[B3LYP-D4/C-PCM with 12 explicit outer waters] [Ce(C6H6O7)(H2O)5]²⁺(aq), square antiprismatic, singlet, ligand bound by 1 alcohol O and 2 carboxyl O, protonated at carboxyl O ×2; ligand, in any protonation state: citrate: mean bond length from Ce to the ligand's alcohol O = 2.087 Å, mean bond length from Ce to the ligand's carboxyl O = 2.421 Å, mean bond length from Ce to water = 2.505 Å, number of hydrogen bonds donated to the outer waters = 10, number of hydrogen bonds accepted from the outer waters = 7